Crystal, Space group, System, Functional, Remark, Result
CdZn4SSe4, Imm2, -, mBJ, -, direction-averaged hole mass m_h (harmonic mean) 0.436 m₀
GePH6F, -, sheet, PBE+D3, -, direction-averaged hole mass m_h (harmonic mean) 3.485 m₀
As2Te3, -, "two-dimensional structure, +2.4% biaxial strain in its plane", PBE, -, direction-averaged hole mass m_h (harmonic mean) 0.638 m₀; strain energy E_s 5.698 meV/atom; mean in-plane stress (σ_xx + σ_yy)/2 (negative in compression) 0.988 N/m
monoclinic ordered Ga0.5Al0.5N, "Cm, No. 8", -, PBE, -, direction-averaged hole mass m_h (harmonic mean) 0.569 m₀
beta-Si3N4, P63/m, "+2.25% biaxial strain in the (0001) plane, other dimensions held", GFN1-xTB (tight binding), -, direction-averaged hole mass m_h (harmonic mean) 1.820 m₀; strain energy E_s 16.31 meV/atom; mean in-plane stress (negative in compression) 9.800 GPa
tetragonal ordered Ba0.5Sr0.5HfO3, "P4/mmm, No. 123", -, PBE, doubtful, direction-averaged hole mass m_h (harmonic mean) 1.271 m₀
Mg2CdZn3O6, P3m1, "+2.4% biaxial strain in the (11-20) plane, other dimensions held", PBEsol, -, direction-averaged hole mass m_h (harmonic mean) 1.105 m₀; mean in-plane stress (negative in compression) 8.387 GPa
CsKAgScCl6, F-43m, -, r²SCAN+rVV10, -, direction-averaged hole mass m_h (harmonic mean) 0.914 m₀
trigonal ordered Ge1.5Si1.5N4, "P31c, No. 159", "+3% biaxial strain in the (0001) plane, other dimensions held", r2SCAN, -, direction-averaged hole mass m_h (harmonic mean) 1.325 m₀; mean in-plane stress (negative in compression) 13.70 GPa
orthorhombic ordered W0.75Mo0.25Se2, "Pmm2, No. 25", +3% biaxial strain in the (010) plane, PBE, -, direction-averaged hole mass m_h (harmonic mean) 0.716 m₀
NaAgCl2, P3m1, -, PBEsol, -, direction-averaged hole mass m_h (harmonic mean) 1.325 m₀
cubic SrTiO3, "Pm-3m, No. 221", "-4.5% biaxial strain in the (111) plane, other dimensions held", PBEsol, -, direction-averaged hole mass m_h (harmonic mean) 1.056 m₀; strain energy E_s 76.24 meV/atom; mean in-plane stress (negative in compression) -24.99 GPa
monoclinic GeSiN2O, "Cm, No. 8", +1% uniaxial strain along [010], LDA, doubtful, direction-averaged hole mass m_h (harmonic mean) 2.598 m₀
orthorhombic Pd3Nb2Se8, "Pbam, No. 55", +1% biaxial strain in the (001) plane, PBEsol, doubtful, direction-averaged hole mass m_h (harmonic mean) 0.935 m₀
orthorhombic BN, "Fmm2, No. 42", -, rev-vdW-DF2, -, direction-averaged hole mass m_h (harmonic mean) 0.925 m₀
HfSiC2, P63mc, -, GLLB-SC, doubtful, direction-averaged hole mass m_h (harmonic mean) 1.679 m₀
monoclinic Hg2ZnTe3, "C2, No. 5", -, r2SCAN, -, direction-averaged hole mass m_h (harmonic mean) 0.519 m₀; Hill shear modulus 13.32 GPa; polycrystalline Young's modulus (Hill) 33.05 GPa
monoclinic Hf2ZrSiO8, "Cm, No. 8", -, GLLB-SC, -, direction-averaged hole mass m_h (harmonic mean) 3.342 m₀
Hf2SnSiO8, I-4m2, -, r2SCAN, doubtful, direction-averaged hole mass m_h (harmonic mean) 3.707 m₀
rhombohedral Li2TaSbO6, "R3, No. 146", -, TPSS, -, direction-averaged hole mass m_h (harmonic mean) 2.173 m₀
trigonal Zn3SeTe2, "P3m1, No. 156", -, PBEsol, -, direction-averaged hole mass m_h (harmonic mean) 0.202 m₀
tetragonal PbZrO3, "P4mm, No. 99", -, r2SCAN, -, direction-averaged hole mass m_h (harmonic mean) 0.606 m₀
orthorhombic InB3N3As, "Pmm2, No. 25", -, MS2, doubtful, direction-averaged hole mass m_h (harmonic mean) 0.510 m₀
monoclinic ordered Cd0.25Mg0.5Zn0.25S0.75Se0.25, "Cm, No. 8", +2.4% biaxial strain in the (001) plane, LDA, -, direction-averaged hole mass m_h (harmonic mean) 0.402 m₀; strain energy E_s 4.577 meV/atom; mean in-plane stress (negative in compression) 1.323 GPa